Calculated properties

According to DFT (LDA), Al<sub>8</sub>Ga<sub>3</sub>InY<sub>4</sub> [I4/mmm] (remark: doubtful: it includes the strain energy of another functional's geometry) has a ΔH<sub>mix</sub> relative to YGaAl<sub>2</sub> (P4/mmm) and YInAl<sub>2</sub> (P4/mmm) of 2.957 meV atom⁻¹.